At the LDA level, NbHfCN in P4/mmm (+1.5% biaxial strain parallel to (001), zero out-of-plane strain) shows a calculated band-gap energy of 0.0 eV.
According to HSE06@PBE, a nanosheet of ordered MoSe1.75S0.25 has a calculated band-gap energy of 2.1 eV.